Calculations on Sb on Au's site in Au (Fm-3m) with optB86b-vdW on r²SCAN geometries (remark: not checked against measurements) yield a dissolution energy of Sb, referenced to bulk Sb of 0.34 eV.